Simulation summary

* K2CdTe2 (010) in Ibam: r2SCAN+rVV10 surface energy per unit area 0.22 J/m^2